O-covered Ag(100) at a coverage of 3.0 O atoms/nm², starting from the clean surface, 1.33 nm^2 surface supercell | r2SCAN+rVV10 (remark: from a provisional projection) | mean ICOHP per O-Ag bond, added O with 4 Ag neighbors: -1.38 eV | ⟨ICOBI⟩(O–Ag), added O, CN_Ag = 4: 0.21